Calculated properties

ωB97M-V/SMD//B3LYP-D4 with no outer waters run on [TeO₂(OH)₄]²⁻ anion in water, geometry: octahedral, multiplicity: 1 finished: lowest Wiberg bond order from Te to oxo = 0.83, highest Wiberg bond order from Te to oxo = 0.87, Wiberg bond order from Te to hydroxide = 0.49